1. Ru2SeS3 (P21): HSE06 computed band gap 1.50 eV
2. Ag24Sb7PS32 (Cm): r2SCANh computed band gap 1.33 eV